HSE06 on r²SCAN geometries predicts that a Zn atom (bonded to 4 O; 3.59 Å from the defect) at interstitial H (charge -1; as a hydroxyl; nearest metals Ga at 2.4 Å, Zn at 2.5 Å, Ga at 3.1 Å, Ga at 3.6 Å and Zn at 3.6 Å) in low-density amorphous InGaZnO₄ (5.24 g/cm³) (remark: such values missed their lab check; a learned potential made the glass; it may ionize in a larger cell; metals trap two of the electrons, and in HSE06 such forms are almost never as stable as charge +1; includes a lasting rearrangement of the glass) has a quadrupole coupling C_Q of ⁶⁷Zn of 22.3 MHz.